DFT results

Formula; System; Theory; Remark; Loss of infrared intensity per cell, expressed as that of a single line of equal height [km/mol]
α-cristobalite SiO2(101) slab bearing 4.9 single silanols (≡Si-OH) per square nanometer of surface; loss peak (mostly the symmetric C-H stretch of CH3 bonded to N) in the infrared difference spectrum (after less before, reacting groups only, field normal to the surface, 20 cm-1 line width) of the step O-Hf(C5H5)(NMe2)(OH)* + H2O → O-Hf(C5H5)(OH)2* + HNMe2 (earlier: HfCp(NMe2)3 binds at O-H and loses NMe2 as HNMe2, then H2O replaces the grafted group's NMe2 with OH, releasing HNMe2), 1.6 nm² cell; r²SCAN+rVV10; "not checked against measurements; the product may have lower forms"; 69